Compound & System & Method & Remark & Ea,des of the gaseous product at 250 °C (Arrhenius) [eV] & log10 of the rate coefficient for desorption of the gaseous product in s⁻¹ at 250 °C \\
\hline
methylated amorphous SiO2 with 2.8 Si-CH3/nm² and 1.4 OH/nm² (model of SiOCH) & reaction O-H* + GeCl4 → O-GeCl3* + HCl, 1.45 nm² periodic slab, gas held at 10 Pa & transition-state theory on HSE06-D3(BJ)//r2SCAN+rVV10 & not checked against measurements; one patch of a glass that a learned potential made; the slab may have a lower form & 0.23 & 12.1 \\